HSE06 on r²SCAN+rVV10 geometries run on (010) 180° DW in polar Pca21-phase HfO₂, with the tetragonal pattern reversed and the polar layers shifted by half a cell, at -1% biaxial strain across the polar axis (remark: not checked against measurements) finished: calculated band gap Eg (of a single domain, on the supercell's k-mesh) = 6.13 eV, calculated band gap Eg (with the walls, on the supercell's k-mesh) = 5.27 eV, ΔE_VBM relative to a single domain = 0.56 eV, conduction band edge relative to a single domain's = -0.30 eV
LAK on r²SCAN geometries run on amorphous In-Ga-Zn-O (In:Ga:Zn = 2:1:1), Ga atom (bonded to 4 O; 2.57 Å from the defect) at an O vacancy (charge +2; the missing O was bonded to 2 In and 2 Ga; nearest metals In at 2.2 Å, In at 2.5 Å, Ga at 2.5 Å, Ga at 2.6 Å and In at 3.0 Å) (remark: such values missed their lab check; a learned potential made the glass; includes a lasting rearrangement of the glass) finished: ⁷¹Ga quadrupolar coupling constant C_Q = 23.0 MHz
DFT-PBEsol run on CaAuSn (Imm2), r2SCAN structure, axes a < b < c finished: ballistic conductance per unit area across the (001) plane = 0.228 ×10¹⁵ S/m², ballistic conductance per unit area across the (100) plane = 0.261 ×10¹⁵ S/m², ballistic conductance per unit area across the (010) plane = 0.384 ×10¹⁵ S/m², ballistic conductance per unit area across the (110) plane = 0.313 ×10¹⁵ S/m², ballistic conductance per unit area across the (101) plane = 0.250 ×10¹⁵ S/m², ballistic conductance per unit area across the (011) plane = 0.341 ×10¹⁵ S/m²
LAK on r²SCAN geometries run on In-Ga-O in the amorphous phase (In:Ga at. ratio 1:2), O atom (bonded to 1 In and 2 Ga; to 2 In and 2 Ga without the defect; 3.88 Å from the defect) at interstitial H (charge +1; as a hydroxyl; nearest metals Ga at 2.5 Å, In at 2.6 Å, In at 2.6 Å, In at 2.9 Å and In at 2.9 Å) (remark: such values missed their lab check; a learned potential made the glass; includes a lasting rearrangement of the glass) finished: ¹⁷O QCC (C_Q) = 2.92 MHz